Relaxed structures from a DFT study of CoCp2 adsorbed on bare wurtzite ZnO(10-10)

They can include metastable forms and reference structures, such as a clean host or a free molecule. Learned potentials proposed many of the starting structures, and made any amorphous part.

A slab (C10CoH10O64Zn64, net moment 1 μB), relaxed in r2SCAN+rVV10 with the first 64 atoms held:
149
Lattice="12.9027 0 0 0 10.3924 0 0 0 30" pbc="T T F"
O 1.611 1.972 5
O 4.837 1.972 5
O 8.062 1.972 5
O 11.288 1.972 5
O 1.611 7.168 5
O 4.837 7.168 5
O 8.062 7.168 5
O 11.288 7.168 5
Zn 1.607 0.163 5.344
Zn 4.833 0.163 5.344
Zn 8.059 0.163 5.344
Zn 11.284 0.163 5.344
Zn 1.607 5.359 5.344
Zn 4.833 5.359 5.344
Zn 8.059 5.359 5.344
Zn 11.284 5.359 5.344
Zn 3.224 2.578 5.815
Zn 6.45 2.578 5.815
Zn 9.675 2.578 5.815
Zn 12.901 2.578 5.815
Zn 3.224 7.774 5.815
Zn 6.45 7.774 5.815
Zn 9.675 7.774 5.815
Zn 12.901 7.774 5.815
O 3.22 4.541 5.964
O 6.446 4.541 5.964
O 9.671 4.541 5.964
O 12.897 4.541 5.964
O 3.22 9.737 5.964
O 6.446 9.737 5.964
O 9.671 9.737 5.964
O 12.897 9.737 5.964
O 0.003 1.941 7.765
O 3.228 1.941 7.765
O 6.454 1.941 7.765
O 9.68 1.941 7.765
O 0.003 7.137 7.765
O 3.228 7.137 7.765
O 6.454 7.137 7.765
O 9.68 7.137 7.765
Zn -0.001 5.179 7.878
Zn 3.225 5.179 7.878
Zn 6.45 5.179 7.878
Zn 9.676 5.179 7.878
Zn -0.001 10.376 7.878
Zn 3.225 10.376 7.878
Zn 6.45 10.376 7.878
Zn 9.676 10.376 7.878
Zn 1.616 2.556 8.675
Zn 4.841 2.556 8.675
Zn 8.067 2.556 8.675
Zn 11.293 2.556 8.675
Zn 1.616 7.752 8.675
Zn 4.841 7.752 8.675
Zn 8.067 7.752 8.675
Zn 11.293 7.752 8.675
O 1.612 4.53 8.758
O 4.838 4.53 8.758
O 8.064 4.53 8.758
O 11.289 4.53 8.758
O 1.612 9.726 8.758
O 4.838 9.726 8.758
O 8.064 9.726 8.758
O 11.289 9.726 8.758
O 1.619 1.932 10.559
O 4.833 1.934 10.56
O 8.053 1.941 10.571
O 11.306 1.941 10.571
Zn 1.605 5.149 10.638
Zn 4.847 5.149 10.638
Zn 8.069 5.151 10.639
Zn 11.286 5.151 10.64
O 1.606 7.127 10.555
O 4.848 7.127 10.555
O 8.071 7.128 10.556
O 11.286 7.127 10.556
Zn 1.613 10.357 10.639
Zn 4.838 10.358 10.638
Zn 8.066 10.36 10.64
Zn 11.29 10.36 10.64
Zn 9.68 2.585 11.431
Zn 3.227 7.776 11.414
Zn 6.459 7.784 11.427
Zn 9.678 7.779 11.438
Zn 12.897 7.782 11.427
Zn 0.029 2.574 11.478
Zn 3.224 2.576 11.477
Zn 6.427 2.574 11.473
O 3.226 4.536 11.519
O 6.46 4.534 11.544
O 12.895 4.533 11.543
O 3.226 9.732 11.549
O 9.677 4.543 11.563
O 0 9.74 11.557
O 6.453 9.742 11.556
O 9.678 9.738 11.558
O 3.227 7.117 13.316
O 6.473 7.133 13.335
O 12.882 7.129 13.335
O 9.679 1.949 13.35
O 0.04 1.957 13.396
O 3.226 1.951 13.359
O 6.416 1.958 13.395
Zn 3.223 5.14 13.448
O 9.678 7.146 13.356
Zn 6.458 5.162 13.48
Zn 9.678 5.179 13.511
Zn 12.899 5.156 13.481
Zn 0.012 10.385 13.498
Zn 3.226 10.383 13.484
Zn 6.441 10.384 13.496
Zn 9.678 10.38 13.503
Zn 1.612 7.921 13.916
Zn 4.84 7.922 13.918
Zn 8.056 2.761 13.951
Zn 11.304 2.76 13.951
Zn 8.066 7.979 13.955
Zn 11.292 7.977 13.955
Zn 1.651 2.714 14.204
Zn 4.802 2.73 14.164
O 1.611 4.59 14.29
O 4.841 4.598 14.291
O 8.065 4.566 14.333
O 11.289 4.566 14.333
O 1.618 9.724 14.307
O 4.835 9.725 14.306
O 8.059 9.784 14.331
O 11.297 9.782 14.331
H 1.982 0.108 16.532
H 4.655 0.227 16.537
C 2.049 2.346 16.501
C 4.381 2.452 16.535
C 2.564 1.015 16.572
C 3.994 1.079 16.574
C 3.177 3.233 16.623
H 3.128 4.31 16.625
H 1.017 2.635 16.659
H 5.383 2.841 16.662
Co 3.234 1.999 18.249
H 2.029 0.023 19.85
H 4.716 0.231 19.893
C 2.584 0.946 19.901
C 4.023 1.057 19.929
H 0.989 2.502 19.946
C 3.129 3.163 19.934
H 3.047 4.24 19.923
C 2.036 2.246 19.967
C 4.355 2.423 19.988
H 5.349 2.842 19.985

A slab (C10CoH10O64Zn64, net moment 1 μB), relaxed in r2SCAN+rVV10 with the first 64 atoms held:
149
Lattice="12.9027 0 0 0 10.3924 0 0 0 30" pbc="T T F"
O 1.611 1.972 5
O 4.837 1.972 5
O 8.062 1.972 5
O 11.288 1.972 5
O 1.611 7.168 5
O 4.837 7.168 5
O 8.062 7.168 5
O 11.288 7.168 5
Zn 1.607 0.163 5.344
Zn 4.833 0.163 5.344
Zn 8.059 0.163 5.344
Zn 11.284 0.163 5.344
Zn 1.607 5.359 5.344
Zn 4.833 5.359 5.344
Zn 8.059 5.359 5.344
Zn 11.284 5.359 5.344
Zn 3.224 2.578 5.815
Zn 6.45 2.578 5.815
Zn 9.675 2.578 5.815
Zn 12.901 2.578 5.815
Zn 3.224 7.774 5.815
Zn 6.45 7.774 5.815
Zn 9.675 7.774 5.815
Zn 12.901 7.774 5.815
O 3.22 4.541 5.964
O 6.446 4.541 5.964
O 9.671 4.541 5.964
O 12.897 4.541 5.964
O 3.22 9.737 5.964
O 6.446 9.737 5.964
O 9.671 9.737 5.964
O 12.897 9.737 5.964
O 0.003 1.941 7.765
O 3.228 1.941 7.765
O 6.454 1.941 7.765
O 9.68 1.941 7.765
O 0.003 7.137 7.765
O 3.228 7.137 7.765
O 6.454 7.137 7.765
O 9.68 7.137 7.765
Zn -0.001 5.179 7.878
Zn 3.225 5.179 7.878
Zn 6.45 5.179 7.878
Zn 9.676 5.179 7.878
Zn -0.001 10.376 7.878
Zn 3.225 10.376 7.878
Zn 6.45 10.376 7.878
Zn 9.676 10.376 7.878
Zn 1.616 2.556 8.675
Zn 4.841 2.556 8.675
Zn 8.067 2.556 8.675
Zn 11.293 2.556 8.675
Zn 1.616 7.752 8.675
Zn 4.841 7.752 8.675
Zn 8.067 7.752 8.675
Zn 11.293 7.752 8.675
O 1.612 4.53 8.758
O 4.838 4.53 8.758
O 8.064 4.53 8.758
O 11.289 4.53 8.758
O 1.612 9.726 8.758
O 4.838 9.726 8.758
O 8.064 9.726 8.758
O 11.289 9.726 8.758
O 1.624 1.94 10.57
O 4.847 1.935 10.561
O 8.062 1.931 10.558
O 11.275 1.941 10.572
Zn 8.074 5.15 10.637
Zn 1.609 5.152 10.639
Zn 4.832 5.15 10.637
Zn 11.295 5.15 10.64
O 1.61 7.129 10.557
O 4.832 7.128 10.556
O 8.073 7.128 10.555
O 11.297 7.127 10.556
Zn 1.612 10.359 10.64
Zn 4.841 10.36 10.637
Zn 8.066 10.356 10.639
Zn 11.29 10.36 10.641
Zn 12.901 2.585 11.431
Zn 0.001 7.779 11.438
Zn 3.221 7.786 11.427
Zn 6.453 7.776 11.415
Zn 9.686 7.781 11.428
Zn 3.249 2.575 11.467
Zn 6.46 2.578 11.473
Zn 9.65 2.574 11.481
O 3.219 4.535 11.545
O 6.452 4.538 11.521
O 9.686 4.534 11.544
O 6.452 9.733 11.549
O 0.002 4.543 11.563
O 0 9.739 11.559
O 3.226 9.744 11.556
O 9.679 9.739 11.559
O 3.208 7.14 13.336
O 6.454 7.12 13.319
O 9.699 7.128 13.336
O -0.001 1.951 13.351
O 3.259 1.958 13.391
O 6.454 1.953 13.357
O 9.639 1.958 13.398
O 0.004 7.147 13.357
Zn 6.463 5.144 13.451
Zn 0.002 5.18 13.511
Zn 3.218 5.17 13.477
Zn 9.682 5.154 13.482
Zn 0 10.381 13.503
Zn 3.24 10.383 13.495
Zn 6.452 10.385 13.481
Zn 9.668 10.386 13.5
Zn 4.842 7.928 13.921
Zn 8.07 7.926 13.916
Zn 1.621 2.764 13.952
Zn 11.276 2.762 13.952
Zn 1.613 7.984 13.956
Zn 11.29 7.975 13.955
Zn 4.875 2.748 14.117
Zn 8.029 2.703 14.227
O 1.616 4.569 14.335
O 4.837 4.607 14.29
O 8.07 4.583 14.293
O 11.294 4.568 14.333
O 4.846 9.73 14.312
O 8.059 9.728 14.31
O 1.622 9.789 14.332
O 11.286 9.78 14.332
H 7.399 0.019 16.455
H 4.767 0.488 16.489
C 6.94 0.991 16.533
C 5.532 1.247 16.546
C 7.635 2.244 16.483
C 5.341 2.658 16.6
H 8.695 2.375 16.661
H 4.404 3.186 16.702
C 6.639 3.267 16.67
H 6.833 4.327 16.712
Co 6.421 1.992 18.25
H 7.323 10.193 19.748
C 6.916 0.796 19.842
H 4.702 0.415 19.883
C 5.516 1.121 19.928
C 7.665 1.997 19.941
H 8.739 2.087 19.904
C 5.403 2.519 20.015
H 4.487 3.088 20.046
C 6.731 3.068 19.968
H 6.975 4.119 19.989

A slab (C10CoH10O64Zn64, net moment 1 μB), relaxed in r2SCAN+rVV10 with the first 64 atoms held:
149
Lattice="12.9027 0 0 0 10.3924 0 0 0 30" pbc="T T F"
O 1.611 1.972 5
O 4.837 1.972 5
O 8.062 1.972 5
O 11.288 1.972 5
O 1.611 7.168 5
O 4.837 7.168 5
O 8.062 7.168 5
O 11.288 7.168 5
Zn 1.607 0.163 5.344
Zn 4.833 0.163 5.344
Zn 8.059 0.163 5.344
Zn 11.284 0.163 5.344
Zn 1.607 5.359 5.344
Zn 4.833 5.359 5.344
Zn 8.059 5.359 5.344
Zn 11.284 5.359 5.344
Zn 3.224 2.578 5.815
Zn 6.45 2.578 5.815
Zn 9.675 2.578 5.815
Zn 12.901 2.578 5.815
Zn 3.224 7.774 5.815
Zn 6.45 7.774 5.815
Zn 9.675 7.774 5.815
Zn 12.901 7.774 5.815
O 3.22 4.541 5.964
O 6.446 4.541 5.964
O 9.671 4.541 5.964
O 12.897 4.541 5.964
O 3.22 9.737 5.964
O 6.446 9.737 5.964
O 9.671 9.737 5.964
O 12.897 9.737 5.964
O 0.003 1.941 7.765
O 3.228 1.941 7.765
O 6.454 1.941 7.765
O 9.68 1.941 7.765
O 0.003 7.137 7.765
O 3.228 7.137 7.765
O 6.454 7.137 7.765
O 9.68 7.137 7.765
Zn -0.001 5.179 7.878
Zn 3.225 5.179 7.878
Zn 6.45 5.179 7.878
Zn 9.676 5.179 7.878
Zn -0.001 10.376 7.878
Zn 3.225 10.376 7.878
Zn 6.45 10.376 7.878
Zn 9.676 10.376 7.878
Zn 1.616 2.556 8.675
Zn 4.841 2.556 8.675
Zn 8.067 2.556 8.675
Zn 11.293 2.556 8.675
Zn 1.616 7.752 8.675
Zn 4.841 7.752 8.675
Zn 8.067 7.752 8.675
Zn 11.293 7.752 8.675
O 1.612 4.53 8.758
O 4.838 4.53 8.758
O 8.064 4.53 8.758
O 11.289 4.53 8.758
O 1.612 9.726 8.758
O 4.838 9.726 8.758
O 8.064 9.726 8.758
O 11.289 9.726 8.758
O 1.615 1.94 10.567
O 4.846 1.936 10.565
O 8.07 1.93 10.563
O 11.29 1.935 10.566
Zn 1.613 5.159 10.63
Zn 4.846 5.158 10.635
Zn 8.067 5.154 10.641
Zn 11.284 5.154 10.636
O 1.615 7.132 10.565
O 4.842 7.132 10.567
O 8.064 7.13 10.568
O 11.286 7.129 10.565
Zn 8.063 10.347 10.641
Zn 1.614 10.359 10.623
Zn 4.847 10.354 10.633
Zn 11.277 10.352 10.631
Zn 3.234 2.596 11.421
Zn 6.462 2.588 11.432
Zn 9.677 2.586 11.44
Zn 12.9 2.597 11.426
Zn 3.229 7.781 11.431
Zn 6.454 7.784 11.44
Zn 9.676 7.781 11.441
Zn 12.9 7.773 11.43
O 0 9.735 11.541
O 6.452 4.547 11.574
O 9.679 4.545 11.577
O 0.002 4.555 11.568
O 3.226 4.554 11.565
O 3.224 9.742 11.554
O 6.448 9.743 11.578
O 9.676 9.74 11.576
O 3.244 1.967 13.35
O 0.007 1.966 13.352
O 6.466 1.958 13.358
O 9.678 1.957 13.365
O 0.004 7.166 13.365
O 3.221 7.179 13.368
O 6.442 7.165 13.37
O 9.684 7.153 13.369
Zn 12.891 10.39 13.434
Zn 3.216 0 13.457
Zn 0.006 5.201 13.495
Zn 3.218 5.214 13.483
Zn 6.45 5.202 13.51
Zn 9.692 5.189 13.518
Zn 6.447 10.388 13.517
Zn 9.673 10.386 13.516
Zn 1.628 2.792 13.924
Zn 4.864 2.802 13.932
Zn 8.072 2.796 13.97
Zn 11.288 2.777 13.967
Zn 1.608 8.014 13.956
Zn 4.839 8.007 13.967
Zn 8.067 7.975 13.969
Zn 11.288 7.995 13.964
O 4.823 4.602 14.344
O 8.065 4.601 14.346
O 1.6 9.824 14.345
O 11.307 9.802 14.344
O 1.618 4.591 14.359
O 11.31 4.583 14.361
O 4.812 9.814 14.363
O 8.059 9.781 14.351
H 0.444 0.776 15.825
H 3.653 1.006 15.932
H 0.162 3.501 16.093
H 3.405 3.733 16.117
C 0.302 1.345 16.734
C 3.599 1.609 16.831
C 0.164 2.752 16.876
C 3.472 3.021 16.93
Co 1.867 2.097 17.834
C 0.337 0.775 18.046
C 3.6 1.075 18.158
C 0.123 3.046 18.276
C 3.389 3.352 18.319
H 0.464 10.118 18.262
H 3.655 0.026 18.404
H 0.056 4.034 18.704
H 3.256 4.346 18.716
C 0.188 1.821 18.998
C 3.509 2.153 19.079
H 0.197 1.713 20.072
H 3.464 2.073 20.154

A slab (C10CoH10O64Zn64, net moment 1 μB), relaxed in r2SCAN+rVV10 with the first 64 atoms held:
149
Lattice="12.9027 0 0 0 10.3924 0 0 0 30" pbc="T T F"
O 1.611 1.972 5
O 4.837 1.972 5
O 8.062 1.972 5
O 11.288 1.972 5
O 1.611 7.168 5
O 4.837 7.168 5
O 8.062 7.168 5
O 11.288 7.168 5
Zn 1.607 0.163 5.344
Zn 4.833 0.163 5.344
Zn 8.059 0.163 5.344
Zn 11.284 0.163 5.344
Zn 1.607 5.359 5.344
Zn 4.833 5.359 5.344
Zn 8.059 5.359 5.344
Zn 11.284 5.359 5.344
Zn 3.224 2.578 5.815
Zn 6.45 2.578 5.815
Zn 9.675 2.578 5.815
Zn 12.901 2.578 5.815
Zn 3.224 7.774 5.815
Zn 6.45 7.774 5.815
Zn 9.675 7.774 5.815
Zn 12.901 7.774 5.815
O 3.22 4.541 5.964
O 6.446 4.541 5.964
O 9.671 4.541 5.964
O 12.897 4.541 5.964
O 3.22 9.737 5.964
O 6.446 9.737 5.964
O 9.671 9.737 5.964
O 12.897 9.737 5.964
O 0.003 1.941 7.765
O 3.228 1.941 7.765
O 6.454 1.941 7.765
O 9.68 1.941 7.765
O 0.003 7.137 7.765
O 3.228 7.137 7.765
O 6.454 7.137 7.765
O 9.68 7.137 7.765
Zn -0.001 5.179 7.878
Zn 3.225 5.179 7.878
Zn 6.45 5.179 7.878
Zn 9.676 5.179 7.878
Zn -0.001 10.376 7.878
Zn 3.225 10.376 7.878
Zn 6.45 10.376 7.878
Zn 9.676 10.376 7.878
Zn 1.616 2.556 8.675
Zn 4.841 2.556 8.675
Zn 8.067 2.556 8.675
Zn 11.293 2.556 8.675
Zn 1.616 7.752 8.675
Zn 4.841 7.752 8.675
Zn 8.067 7.752 8.675
Zn 11.293 7.752 8.675
O 1.612 4.53 8.758
O 4.838 4.53 8.758
O 8.064 4.53 8.758
O 11.289 4.53 8.758
O 1.612 9.726 8.758
O 4.838 9.726 8.758
O 8.064 9.726 8.758
O 11.289 9.726 8.758
O 1.623 1.94 10.57
O 4.847 1.936 10.561
O 8.062 1.931 10.557
O 11.274 1.941 10.572
Zn 4.832 5.15 10.637
Zn 8.074 5.149 10.638
Zn 11.294 5.149 10.64
Zn 1.609 5.152 10.638
O 1.61 7.128 10.557
O 4.832 7.127 10.556
O 8.073 7.127 10.556
O 11.297 7.126 10.556
Zn 1.611 10.359 10.64
Zn 4.841 10.36 10.636
Zn 8.067 10.355 10.638
Zn 11.289 10.36 10.641
Zn 12.899 2.584 11.432
Zn 0.001 7.779 11.438
Zn 3.221 7.785 11.427
Zn 6.453 7.774 11.415
Zn 9.686 7.78 11.428
Zn 3.248 2.575 11.465
Zn 6.461 2.579 11.472
Zn 9.649 2.573 11.484
O 3.218 4.535 11.545
O 6.452 4.539 11.523
O 9.685 4.533 11.544
O 6.452 9.731 11.547
O 0.002 4.543 11.564
O 0 9.739 11.559
O 3.226 9.743 11.555
O 9.679 9.739 11.559
O 3.208 7.14 13.337
O 6.453 7.118 13.319
O 9.699 7.126 13.336
O 3.256 1.956 13.39
O 6.455 1.953 13.355
O 9.636 1.957 13.4
O 12.901 1.95 13.352
O 0.003 7.147 13.357
Zn 6.463 5.143 13.454
Zn 0.001 5.179 13.511
Zn 3.217 5.17 13.477
Zn 9.68 5.151 13.483
Zn 0 10.38 13.504
Zn 3.239 10.382 13.494
Zn 6.452 10.385 13.475
Zn 9.668 10.386 13.501
Zn 4.842 7.929 13.922
Zn 8.07 7.923 13.915
Zn 1.619 2.764 13.953
Zn 11.275 2.761 13.953
Zn 1.613 7.982 13.956
Zn 11.289 7.974 13.955
Zn 4.873 2.747 14.106
Zn 8.028 2.701 14.237
O 1.615 4.569 14.335
O 4.836 4.603 14.29
O 8.069 4.581 14.296
O 11.293 4.566 14.334
O 4.847 9.732 14.312
O 8.058 9.725 14.306
O 1.621 9.787 14.333
O 11.285 9.779 14.332
H 7.287 0.003 16.379
H 4.681 0.596 16.442
C 6.874 0.993 16.494
C 5.481 1.317 16.517
C 7.631 2.212 16.483
C 5.362 2.732 16.636
H 8.697 2.281 16.667
H 4.452 3.304 16.742
C 6.687 3.273 16.716
H 6.933 4.32 16.799
Co 6.407 1.948 18.247
H 7.343 10.098 19.645
H 4.712 0.271 19.804
C 6.92 0.689 19.785
C 5.515 0.988 19.882
C 7.649 1.895 19.937
H 8.721 2.003 19.905
C 5.379 2.378 20.035
C 6.697 2.95 20.011
H 4.453 2.93 20.09
H 6.924 4.002 20.081

A slab (C10CoH10O64Zn64, net moment 1 μB), relaxed in r2SCAN+rVV10 with the first 64 atoms held:
149
Lattice="12.9027 0 0 0 10.3924 0 0 0 30" pbc="T T F"
O 1.611 1.972 5
O 4.837 1.972 5
O 8.062 1.972 5
O 11.288 1.972 5
O 1.611 7.168 5
O 4.837 7.168 5
O 8.062 7.168 5
O 11.288 7.168 5
Zn 1.607 0.163 5.344
Zn 4.833 0.163 5.344
Zn 8.059 0.163 5.344
Zn 11.284 0.163 5.344
Zn 1.607 5.359 5.344
Zn 4.833 5.359 5.344
Zn 8.059 5.359 5.344
Zn 11.284 5.359 5.344
Zn 3.224 2.578 5.815
Zn 6.45 2.578 5.815
Zn 9.675 2.578 5.815
Zn 12.901 2.578 5.815
Zn 3.224 7.774 5.815
Zn 6.45 7.774 5.815
Zn 9.675 7.774 5.815
Zn 12.901 7.774 5.815
O 3.22 4.541 5.964
O 6.446 4.541 5.964
O 9.671 4.541 5.964
O 12.897 4.541 5.964
O 3.22 9.737 5.964
O 6.446 9.737 5.964
O 9.671 9.737 5.964
O 12.897 9.737 5.964
O 0.003 1.941 7.765
O 3.228 1.941 7.765
O 6.454 1.941 7.765
O 9.68 1.941 7.765
O 0.003 7.137 7.765
O 3.228 7.137 7.765
O 6.454 7.137 7.765
O 9.68 7.137 7.765
Zn -0.001 5.179 7.878
Zn 3.225 5.179 7.878
Zn 6.45 5.179 7.878
Zn 9.676 5.179 7.878
Zn -0.001 10.376 7.878
Zn 3.225 10.376 7.878
Zn 6.45 10.376 7.878
Zn 9.676 10.376 7.878
Zn 1.616 2.556 8.675
Zn 4.841 2.556 8.675
Zn 8.067 2.556 8.675
Zn 11.293 2.556 8.675
Zn 1.616 7.752 8.675
Zn 4.841 7.752 8.675
Zn 8.067 7.752 8.675
Zn 11.293 7.752 8.675
O 1.612 4.53 8.758
O 4.838 4.53 8.758
O 8.064 4.53 8.758
O 11.289 4.53 8.758
O 1.612 9.726 8.758
O 4.838 9.726 8.758
O 8.064 9.726 8.758
O 11.289 9.726 8.758
O 1.61 1.932 10.558
O 4.825 1.941 10.571
O 8.078 1.94 10.571
O 11.298 1.934 10.56
Zn 1.621 5.149 10.638
Zn 11.283 5.149 10.637
Zn 4.843 5.15 10.64
Zn 8.061 5.151 10.639
O 1.622 7.127 10.555
O 4.845 7.127 10.556
O 8.06 7.127 10.556
O 11.284 7.127 10.555
Zn 1.613 10.357 10.639
Zn 4.839 10.36 10.64
Zn 8.063 10.359 10.64
Zn 11.292 10.358 10.638
Zn 6.451 2.584 11.431
Zn 0.002 7.776 11.414
Zn 3.234 7.781 11.428
Zn 6.452 7.778 11.438
Zn 9.672 7.783 11.427
Zn 0.005 2.576 11.476
Zn 3.199 2.574 11.479
Zn 9.703 2.574 11.471
O 0 4.536 11.52
O 3.234 4.533 11.543
O 9.67 4.534 11.545
O 0.001 9.732 11.549
O 6.453 4.542 11.563
O 3.227 9.74 11.557
O 6.452 9.738 11.558
O 9.677 9.741 11.555
O 0.001 7.116 13.316
O 3.248 7.129 13.335
O 9.657 7.133 13.335
O 6.452 1.949 13.35
O 0.004 1.95 13.359
O 3.187 1.957 13.397
O 9.713 1.957 13.393
Zn 0.004 5.14 13.45
O 6.453 7.145 13.356
Zn 3.231 5.156 13.481
Zn 6.452 5.178 13.511
Zn 9.672 5.162 13.481
Zn 0.002 10.383 13.483
Zn 3.215 10.384 13.498
Zn 6.451 10.38 13.503
Zn 9.688 10.383 13.496
Zn 1.616 7.92 13.917
Zn 11.291 7.922 13.917
Zn 4.827 2.76 13.952
Zn 8.074 2.761 13.951
Zn 4.839 7.977 13.955
Zn 8.065 7.979 13.955
Zn 1.578 2.714 14.208
Zn 11.329 2.73 14.153
O 1.616 4.591 14.291
O 4.841 4.565 14.333
O 8.065 4.566 14.334
O 11.289 4.596 14.295
O 1.609 9.722 14.307
O 11.295 9.725 14.305
O 4.833 9.781 14.332
O 8.071 9.784 14.331
H 1.286 0.122 16.534
H 11.515 0.196 16.525
C 1.183 2.36 16.501
C 11.752 2.424 16.538
C 0.689 1.019 16.572
C 12.161 1.058 16.569
C 0.039 3.226 16.625
H 0.069 4.304 16.631
H 2.208 2.666 16.666
H 10.743 2.797 16.657
Co 12.899 1.987 18.248
H 1.281 0.056 19.841
H 11.49 0.15 19.881
C 0.686 0.955 19.896
C 12.147 1.005 19.923
H 2.213 2.578 19.945
C 0.046 3.148 19.938
H 0.083 4.227 19.931
C 1.178 2.278 19.964
C 11.757 2.356 19.986
H 10.746 2.731 19.984

A slab (C10CoH10O64Zn64, net moment 1 μB), relaxed in r2SCAN+rVV10 with the first 64 atoms held:
149
Lattice="12.9027 0 0 0 10.3924 0 0 0 30" pbc="T T F"
O 1.611 1.972 5
O 4.837 1.972 5
O 8.062 1.972 5
O 11.288 1.972 5
O 1.611 7.168 5
O 4.837 7.168 5
O 8.062 7.168 5
O 11.288 7.168 5
Zn 1.607 0.163 5.344
Zn 4.833 0.163 5.344
Zn 8.059 0.163 5.344
Zn 11.284 0.163 5.344
Zn 1.607 5.359 5.344
Zn 4.833 5.359 5.344
Zn 8.059 5.359 5.344
Zn 11.284 5.359 5.344
Zn 3.224 2.578 5.815
Zn 6.45 2.578 5.815
Zn 9.675 2.578 5.815
Zn 12.901 2.578 5.815
Zn 3.224 7.774 5.815
Zn 6.45 7.774 5.815
Zn 9.675 7.774 5.815
Zn 12.901 7.774 5.815
O 3.22 4.541 5.964
O 6.446 4.541 5.964
O 9.671 4.541 5.964
O 12.897 4.541 5.964
O 3.22 9.737 5.964
O 6.446 9.737 5.964
O 9.671 9.737 5.964
O 12.897 9.737 5.964
O 0.003 1.941 7.765
O 3.228 1.941 7.765
O 6.454 1.941 7.765
O 9.68 1.941 7.765
O 0.003 7.137 7.765
O 3.228 7.137 7.765
O 6.454 7.137 7.765
O 9.68 7.137 7.765
Zn -0.001 5.179 7.878
Zn 3.225 5.179 7.878
Zn 6.45 5.179 7.878
Zn 9.676 5.179 7.878
Zn -0.001 10.376 7.878
Zn 3.225 10.376 7.878
Zn 6.45 10.376 7.878
Zn 9.676 10.376 7.878
Zn 1.616 2.556 8.675
Zn 4.841 2.556 8.675
Zn 8.067 2.556 8.675
Zn 11.293 2.556 8.675
Zn 1.616 7.752 8.675
Zn 4.841 7.752 8.675
Zn 8.067 7.752 8.675
Zn 11.293 7.752 8.675
O 1.612 4.53 8.758
O 4.838 4.53 8.758
O 8.064 4.53 8.758
O 11.289 4.53 8.758
O 1.612 9.726 8.758
O 4.838 9.726 8.758
O 8.064 9.726 8.758
O 11.289 9.726 8.758
O 1.621 1.936 10.562
O 4.837 1.931 10.557
O 8.049 1.941 10.572
O 11.3 1.94 10.57
Zn 1.607 5.15 10.637
Zn 4.848 5.15 10.638
Zn 8.069 5.149 10.64
Zn 11.286 5.153 10.638
O 1.606 7.127 10.556
O 4.848 7.128 10.556
O 8.072 7.126 10.556
O 11.287 7.129 10.557
Zn 1.615 10.36 10.636
Zn 4.841 10.355 10.638
Zn 8.064 10.36 10.641
Zn 11.288 10.358 10.64
Zn 9.674 2.584 11.432
Zn 3.227 7.774 11.416
Zn 6.46 7.78 11.428
Zn 9.678 7.779 11.438
Zn 12.899 7.785 11.427
Zn 0.021 2.575 11.464
Zn 3.237 2.581 11.471
Zn 6.423 2.573 11.484
O 3.226 4.54 11.523
O 6.46 4.533 11.544
O 12.895 4.535 11.545
O 3.226 9.731 11.546
O 9.679 4.543 11.564
O 0.001 9.743 11.556
O 6.453 9.739 11.56
O 9.677 9.739 11.56
O 3.226 7.119 13.321
O 6.473 7.126 13.336
O 12.887 7.141 13.339
O 0.029 1.956 13.389
O 3.232 1.954 13.354
O 6.411 1.957 13.4
O 9.676 1.95 13.352
O 9.68 7.147 13.357
Zn 3.237 5.143 13.456
Zn 6.454 5.151 13.482
Zn 9.678 5.18 13.511
Zn 12.895 5.172 13.477
Zn 0.014 10.382 13.495
Zn 3.226 10.386 13.473
Zn 6.442 10.386 13.501
Zn 9.677 10.381 13.504
Zn 1.617 7.934 13.924
Zn 4.844 7.924 13.915
Zn 8.05 2.761 13.953
Zn 11.296 2.766 13.953
Zn 8.064 7.975 13.955
Zn 11.29 7.982 13.956
Zn 1.648 2.746 14.1
Zn 4.803 2.7 14.241
O 1.61 4.601 14.29
O 4.843 4.582 14.296
O 8.068 4.567 14.333
O 11.293 4.571 14.335
O 1.623 9.736 14.315
O 4.832 9.726 14.307
O 8.06 9.779 14.332
O 11.299 9.787 14.334
H 3.969 0.002 16.333
H 1.392 0.715 16.424
C 3.602 1.007 16.47
C 2.225 1.397 16.503
C 4.417 2.189 16.48
H 5.485 2.203 16.661
C 2.176 2.812 16.666
C 3.526 3.288 16.745
H 1.295 3.426 16.773
H 3.821 4.319 16.85
Co 3.187 1.942 18.246
H 3.981 10.006 19.584
C 3.625 0.618 19.749
H 1.395 0.344 19.783
C 2.243 1.005 19.87
C 4.433 1.771 19.924
H 5.51 1.809 19.887
C 2.2 2.398 20.049
C 3.554 2.883 20.029
H 1.313 3.007 20.123
H 3.85 3.917 20.12
